HZO (Pc, #7), Ta–vacancy defect pair (TaHf–VO), polar orthorhombic phase, Hf and Zr in alternate (001) planes, charge -2, spin 1/2, on the O site with 1 Hf and 2 Zr at a mean 2.11 Å, about C1 symmetry, nucleus: O with 2 Zr at 2.08 to 2.20 Å, 1 Hf at 2.15 Å and 1 Ta at 2.38 Å, 2.38 Å from the atom with the most spin by HSE06 hybrid DFT -> isotropic ¹⁷O hyperfine coupling a -6.94 MHz, axial ¹⁷O hyperfine coupling b (A∥ = a + 2b) -2.95 MHz, quadrupole coupling eQVzz/h of ¹⁷O -1.39 MHz, field-gradient asymmetry η 0.85, net spin on the atom (in its Voronoi cell) 0.038 electrons, net s spin on the atom (in its PAW sphere) 0.001 electrons
freestanding (100)-oriented ZrO2 thin film 6 cation layers thick, cut from the ferroelectric orthorhombic Pca2_1 phase, polar along c, 1×2 lateral cell, bare faces, Al–F co-doping (1 Al for Zr, 1 F for O) per 51 Å², at the outermost cation layer by r2SCAN on r2SCAN+rVV10 geometries (remark: not checked against measurements; the doped film is only metastable) -> solution energy (taking up corundum and HF and giving off monoclinic ZrO2 and H2O) -1.530 eV per Al, change on doping in the vacuum-level step (face near the dopants minus far face) 0.79 eV